Task: estimate the HSE06 result for LiOH·H₂O (C2/m).
Answer: calculated electronic band gap 6.60 eV

Task: estimate the an optimally tuned hybrid result for Er₄Cu(C₂O₄)₂(HPO₃)₄(OH)·7H₂O (P1) (remark: 4f levels left out).
Answer: calculated electronic band gap 5.46 eV